First-principles data

| crystal | symmetry | case | functional | remark | log10 of the defect diffusion coefficient in cm²/s at 300 °C |
|---|---|---|---|---|---|
| Mo3Si | Pm-3n | Mo-Si divacancy | PBEsol + transition-state theory with r²SCAN vibrations | the same calculation in r2SCAN missed its lab check on diffusion in compounds | -17.8 |